First-principles data

Q: What does PW91 give for a neutral vacant Cu site ($\mathrm{Va_{Cu}}$) in Al$_2$CuNi (P4/mmm) (32 atoms per supercell, pure elements as reference) (remark: doubtful: it includes the strain energy of another functional's geometry)?
A: The defect formation enthalpy ΔH$_f$ is 0.47 eV.

Q: What does HSE give for CsF$_6$RbSn(11-20) (P3m1) (12.4 Å thick film)?
A: The E$_{vac}$ − E$_{VBM}$ is 9.71 eV.

Q: What does GGA-PBE give for WMoS3O (Amm2)?
A: The density of electronic states g(E) within roughly 0.4 eV on either side of the Fermi level is 0.558 states/eV per atom.

Q: What does PET-OMat-S (machine-learned potential) give for BFeNi (Ima2)?
A: The ΔE$_f$ is -0.24 eV per atom.